Calculated properties

PBEsol on rescaled r2SCAN geometries gives a freestanding 1.12 nm thick membrane with (101) surface orientation, made of copper dialuminide (I4/mcm) (18 atomic layers, Al termination top and bottom, bulk-truncated d<sub>12</sub>(Al–Cu) = 0.34 Å, ordered H adatoms (4.3 nm⁻²) on the top face only) (remark: not checked against measurements; for the clean film: partly reconstructed from the ideal cut) an adsorption energy per H atom relative to ½ H<sub>2</sub> (negative = bound, no ZPE) of -0.39 eV.
RPBE on rescaled r2SCAN geometries predicts that a freestanding 1.08 nm thick membrane with (0001) surface orientation, made of osmium (P6<sub>3</sub>/mmc) (5 atomic layers thick, top surface covered by an ordered hydrogen overlayer at 7.7 atoms nm⁻²) (remark: not checked against measurements) has an adsorption energy per H atom relative to ½ H<sub>2</sub> (negative = bound, no ZPE) of -0.36 eV.